Computed values

Crystal & Symmetry & Case & Method & Remark & Stored energy E_stored of the displacement damage after structural relaxation [eV] \\
\hline
boron nitride (BN) & F4̄3m, #216 & struck B lattice atom, 184-atom simulation box at 0 K, one trajectory at recoil energy 35.7 eV, 4 bonded N neighbours, knock-on along [-1 -0.72 0.65] at 11° to the direction towards one of them, N atom 1.5 Å forward along the recoil axis and 0.3 Å off it & RPBE on r2SCAN geometries & not checked against measurements & 14.33 \\